{"compound": "tetragonal Ti₃Cu(110) surface", "space_group": "P4/mmm", "system": "6.1 Å slab", "method": "DFT-LDA", "remark": "doubtful: it includes the strain energy of another functional's geometry", "surface energy per unit area [J m-2]": 2.15}